First-principles data

At the r2SCAN with semicore states level, an O atom (bonded to 2 In, 1 Ga and 1 Zn at 1.95 to 2.22 Å) in amorphous indium gallium zinc oxide with an atomic ratio of In:Ga:Zn = 3:1:1 (defect-free, quenched sample 8) (remark: such values missed their lab check; a learned potential made the glass) shows a C_Q (e²qQ/h) of ¹⁷O of -2.40 MHz.
According to DFT (r2SCAN), interstitial Ru in luzonite Ga3AlAs4 (P-43m) (an ordered alloy) (remark: the spin is unsure; a lower state may be missing) has a number of unpaired electrons (q = +2) of 0.0, a number of unpaired electrons (q = +1) of 1, a number of unpaired electrons (q = 0) of 2, a local magnetic moment on the Ru atom in charge state +1, within its PAW sphere of 0.78 Bohr magnetons and a local magnetic moment on the Ru atom in charge state 0, within its PAW sphere of 1.50 Bohr magnetons.
At the LAK on r2SCAN geometries level, a Ga atom (bonded to 4 O; 2.97 Å from the defect) at interstitial H (charge -1; as a hydroxyl; nearest metals Ga at 2.5 Å, Zn at 2.7 Å, In at 2.7 Å, Ga at 3.0 Å and In at 3.0 Å) in amorphous indium gallium zinc oxide with an atomic ratio of In:Ga:Zn = 1:4:1 (remark: such values missed their lab check; a learned potential made the glass; it may ionize in a larger cell; metals trap two of the electrons, and in HSE06 such forms are almost never as stable as charge +1; includes a lasting rearrangement of the glass) shows a ⁷¹Ga quadrupolar coupling constant C_Q of 13.9 MHz.
At the transition-state theory on HSE06-D3(BJ)//r2SCAN+rVV10 level, the reaction Ge2H6(g) + H* → GeH3* + GeH4(g) (exchange with a surface group; the molecule's Ge atom gives one of its own H atoms to the leaving group, and takes the surface's) at a surface Si atom that is rebonded to a step on H/Si(001)-(2×1) with rebonded SB-type steps (4.73 nm² cell) (remark: not checked against measurements) shows a log₁₀ of the first-order rate constant for reaction from the adsorbed state, in s⁻¹, at 800 °C of 6.2 and a log₁₀ of the first-order rate constant for reaction from the adsorbed state, in s⁻¹, at 1000 °C of 7.4.
According to rev-vdW-DF2 on r2SCAN+rVV10 geometries, one Br atom on free-standing monolayer h-BN with a four-atom hole (one N and its three neighbours) whose 6 rim atoms each carry one H (at the transition state for passing through) has a net magnetic moment of 1 Bohr magnetons.
According to ωB97M-V/C-PCM//B3LYP-D4, the reaction in water of the H2PO4⁻ anion with the silicon nitride model compound Si(NH2)F2-N(SiH3)2 to break the Si–N bond (3 further explicit waters, etchant at 1 mol/L, associative path) (remark: this method missed its lab check; no saddle was found, so a constrained structure stands in for it) has a relative Gibbs energy of TS1 (Si-O formation, 25 °C, separated reactants taken as zero) of 30.8 kJ/mol.
According to hybrid DFT (HSE06), an As vacancy decorated with 2 H near the interface of Al2O3 on an Ga-terminated GaAs(001) substrate (1.7 Å into the GaAs from interface 1, the upper cation-terminated (001) face of GaAs against Al2O3) (remark: one site in one model; the passivant doesn't stay bonded at the defect; the defect moves or rebonds away from this site; its depth differs with its charge) has a net magnetic moment (spin only) in charge state +3 of 0.00 Bohr magnetons.
At the r2SCAN+rVV10 level, antipolar orthorhombic (Pbca) Hf0.5Zr0.5O2 with La on 6.25% of the cation sites, compensating vacancies on 1.56% of the O sites and uncompensated vacancies on 1.56% of the O sites (stress-free, one quasi-random Hf15Zr15La2O62 cell) (remark: not checked against measurements) shows a computed E_gap (counting any defect levels) of 0.6 eV.